Calculated properties

CaGe$_{2}$Te$_{3}$ in Immm, orthorhombic
functional: r²SCAN
remark: doubtful
m$_{e}$*: 0.12 m_e

CsYSe$_{2}$ in R3m, rhombohedral
functional: r²SCAN
m$_{e}$*: 0.54 m_e

Cs$_{2}$Li$_{3}$I$_{5}$ in C2/m, monoclinic
functional: PBEsol
m$_{e}$*: 0.31 m_e

K$_{4}$AuCl$_{3}$ in Pm$\bar{3}$m, cubic
functional: r²SCAN
m$_{e}$*: 0.66 m_e

PbMg3SeTe3 in Pmm2
functional: HSE06
m$_{e}$*: 0.46 m_e

GaSnO3 in P-31m
functional: HSE06
m$_{e}$*: 0.25 m_e

ScBi$_{2}$AsSe$_{4}$Te$_{2}$ in Cm, monoclinic
functional: r2SCAN+D3(BJ)
m$_{e}$*: 0.31 m_e

NaC$_{2}$O$_{2}$ in C2/m, monoclinic
functional: r²SCAN
remark: doubtful
m$_{e}$*: 2.96 m_e

CaSb$_{2}$TiO$_{6}$ in R3, rhombohedral
functional: rev-vdW-DF2+U
m$_{e}$*: 1.09 m_e

MgCd$_{5}$S$_{4}$Te$_{2}$ in Cm, monoclinic
functional: PBEsol
m$_{e}$*: 0.11 m_e

Ca$_{2}$TaNO$_{3}$ in Cmcm, orthorhombic
functional: PBEsol
m$_{e}$*: 0.27 m_e

ScTaN$_{2}$O in Pmc2$_{1}$, orthorhombic
functional: PBEsol
m$_{e}$*: 0.71 m_e